Computed values

| Crystal | System | Functional | Remark | Result |
|---|---|---|---|---|
| gas-phase dissociation SnCl4(NCMe) → SnCl3(NCMe) + Cl | NCMe: acetonitrile | r2SCAN-D4//ωB97X-D3(BJ) | not checked against measurements | bond dissociation energy at 0 K 3.37 eV |
| gaseous Si(nBu)Cl3 | - | PBE0-D3(BJ) | - | Si-C distance (centre to ligand) 1.846 Å; Si-Cl distance (centre to ligand) 2.042 Å; intrinsic atomic orbital charge on the central Si 1.16 e; Bader charge on the central Si 2.90 e |
| CH3C(O)C(CH)CH2* → CH2C(CH)C(CH2)O* + H* on Ru(10-11) | - | rev-vdW-DF2 | this method missed its lab check | activation barrier from the adsorbed reactant 0.57 eV |
| t-ZrO2:Al (P42/nmc) with 6.25% Al on the cation sublattice and 1.56% charge-compensating V_O on the O sublattice | epitaxial constraint: polar phase (001), biaxial strain +1%, orientation of lowest energy for this phase, 1 SQS, Zr30Al2O63 | r2SCAN+rVV10 | the tetragonal cell is distorted, and is tetragonal only on average | volume per cation site 34.08 Å³; mean in-plane stress (positive if tensile) 3.1 GPa |
| C at O's lattice site in an m-HfO2(010) stack between W(110) electrodes | interface 1, 1.4 Å from the electrode's outermost plane, site bonded to 1 Hf and 2 W, 9.4×10¹³ /cm² | r2SCAN | one site in one model; the defect moves or rebonds away from this site; includes a wider rearrangement of the stack; not checked against measurements | formation energy at the electrode's Fermi level (against graphite and O2 molecules) 3.51 eV |
| phosphosilicate glass (PSG) with P:Si = 1:8 (Si32P4O74 model) | one H2 molecule, diffusion bottleneck of a single cell, in an Si9P1O10 ring, centered 2.13 Å from the closest atom of the guest-free glass, closest contact d(H–O) = 2.35 Å | transition-state theory on r2SCAN+rVV10 | not checked against measurements; the glass is a bond-switching model; uncertain by an order of magnitude or more; a real film may be far more permeable | log10 of the permeability in mol/(m s Pa) (that cell's, dilute gas, 25 °C) -18.8; log10 of the permeability in mol/(m s Pa) (that cell's, dilute gas, 200 °C) -16.7; log10 of the permeability in mol/(m s Pa) (that cell's, dilute gas, 400 °C) -15.6; log10 of the permeability in mol/(m s Pa) (that cell's, dilute gas, 900 °C) -14.4 |
| gaseous SiCl4 | name: silicon tetrachloride | PBE0-D3(BJ)//ωB97X-D3(BJ) | not checked against measurements | anion vertical detachment energy 2.90 eV |
| P-doped SiGe (F-43m, 7.3×10²⁰ cm⁻³, 3.12% of Si sites substituted) | ordered-alloy model without spin-orbit coupling, periodic arrangement of neutral dopant atoms, undoped bulk r2SCAN cell dimensions | r2SCAN | the same calculation in HSE06 missed its lab check | calculated change in the band gap (undoped host with as many electrons in jellium) -0.008 eV; optical effective mass (undoped host with as many electrons in jellium) 0.369 m_e; unscreened plasma energy (undoped host with as many electrons in jellium) 1.65 eV |